DFT results

At the SevenNet-l3i5 (machine-learned potential) level, Ba2SiO4 (I4/mmm, #139) shows a formation energy of -2.62 eV atom⁻¹. As measured, Ba2SiO4 (Pnma) has a formation enthalpy of -2284.9 kJ/mol (298 K).